When Mo5 Nb2 W5 [P2/c] is calculated with r2SCAN, the shortest Mo–neighbor distance in the first coordination shell is 2.705 Å and the d$_{max}$ from Mo to its first coordination shell is 2.771 Å.
We ran r2SCAN on C6 Mo1 Si2 Ta2 W1 [Cm] and found that its shortest Mo–neighbor distance in the first coordination shell is 2.032 Å and its d$_{max}$ from Mo to its first coordination shell is 2.135 Å.